r²SCAN+rVV10 gives the reaction Cu* + Cl* + CH3OH(g) → Cu vacancy + Cu(OCH3)(g) + HCl(g) at a top Cu atom (originally bonded to 3 Cl) on CuCl(110) (1.60 nm² cell) (remark: this method missed its lab check on which materials etch; the whole slab distorted, so it may not be the real surface) an overall reaction energy per atom removed of 4.33 eV.